{"formula": "hydroxylated α-cristobalite SiO2(101) (single silanols, 4.9 OH/nm²)", "case": "band of the rock of CH3 bonded to N (mixed with the antisymmetric N-C stretch of CH3 bonded to N; the 3rd highest in wavenumber of 3 such; one mode per cell) at the reacting site after the step Zn-O-H* + Hf(NMe2)4 → Zn-O-Hf(NMe2)3* + HNMe2 (earlier: ZnMe2 binds at O-H and loses Me as CH4, then H2O replaces the grafted group's Me with OH, releasing CH4), 1.6 nm² cell", "xc": "rev-vdW-DF2", "remark": "such values missed their lab check in r2SCAN+rVV10; the product may have lower forms", "harmonic vibrational frequency [cm^-1]": 1033}
{"formula": "hydroxylated (0001) surface of α-Al2O3 at a bridging OH coverage of 15.3 nm⁻²", "case": "gain peak (mostly the C-H stretch of CH bonded to two C) in the infrared difference spectrum (after less before, reacting groups only, field normal to the surface, 20 cm-1 line width) of the step O-H* + SiPh(OMe)3 → O-SiPh(OMe)2* + MeOH, 1.4 nm² cell", "xc": "r²SCAN+rVV10", "remark": "such values missed their lab check in r2SCAN+rVV10; the product may have lower forms", "harmonic vibrational frequency [cm^-1]": 3169}
{"formula": "β-Si3N4(0001) with surface densities of 6.0 nm⁻² for NH2 and 6.0 nm⁻² for NH", "case": "band of the antisymmetric Si-C stretch of CH3 bonded to Si (mixed with the rock of CH3 bonded to Si; skeletal bend at Si bonded to two C and two N; the higher in wavenumber of 2 such; one mode per cell) at the reacting site after the step N-H* + SiMe3(NMe2) → N-SiMe2(NMe2)* + CH4, 1.5 nm² cell", "xc": "rev-vdW-DF2", "remark": "such values missed their lab check in r2SCAN+rVV10; the product may have lower forms", "harmonic vibrational frequency [cm^-1]": 766}
{"formula": "diamond-cubic Ge", "case": "substitutional Si complexed with substitutional Bi, at the measured lattice, charge +1, C3v symmetry, local vibrational mode: the highest of 2, 2-fold degenerate", "xc": "r²SCAN", "harmonic frequency [cm^-1]": 393, "harmonic wavenumber for a supercell of 64 lattice sites with single-k-point sampling [cm^-1]": 400, "harmonic wavenumber for ²⁸Si → ³⁰Si isotopic substitution at the Si atom of the defect [cm^-1]": 382}
{"formula": "dimerized Si(100)-(2×1) slab with one Si–OH and one Si–H bond per dimer (all Si–OH on the same side of the row)", "case": "band of the torsion of OH bonded to Si (one mode per cell) at the reacting site before the step O-H* + O-MoO2Cl* → (O)2MoO2* + HCl (earlier: MoO2Cl2 binds at O-H and loses Cl as HCl), 1.2 nm² cell", "xc": "rev-vdW-DF2", "harmonic vibrational frequency [cm^-1]": 555}
{"formula": "zinc-blende InP", "sg": "F-43m", "case": "interstitial O, charge 0, C1 but nearly Cs symmetry, local vibrational mode: the highest of 5 found about its light atoms, mainly a stretch of P-O", "xc": "r²SCAN", "remark": "the defect has a further local mode, which wasn't calculated", "harmonic frequency [cm^-1]": 955, "harmonic wavenumber for a supercell of 64 lattice sites with single-k-point sampling [cm^-1]": 958, "¹⁸O-labelled mode wavenumber in the harmonic approximation (label replacing the ¹⁶O of the defect) [cm^-1]": 915}
{"formula": "aminated monoclinic-phase HfO2(001) surface with 3.8 nm⁻² bridging NH2 plus 3.8 nm⁻² bridging OH", "case": "band of the bend of NH bonded to two Hf and Si (mixed with the Si-N stretch of NH bonded to two Hf and Si; rock of CH3 bonded to Si; the lower in wavenumber of 2 such; 2 modes per cell) at the reacting site after the step N-H* + SiMe3(NMe2) → N-SiMe3* + HNMe2, 1.1 nm² cell", "xc": "PBEsol", "remark": "such values missed their lab check in r2SCAN+rVV10; the product may have lower forms", "ω_harm (intensity-weighted mean) [cm^-1]": 779}
{"formula": "bare Ru(0001)", "case": "band of the antisymmetric N-C stretch of CH bonded to two C and N (mixed with the rock of CH3 bonded to C; one mode per cell) at the reacting site after the step SiH3(NiPr2) → SiH3* + NiPr2*, 1.0 nm² cell", "xc": "rev-vdW-DF2", "remark": "such values missed their lab check in r2SCAN+rVV10; the product may have lower forms", "harmonic vibrational frequency [cm^-1]": 940}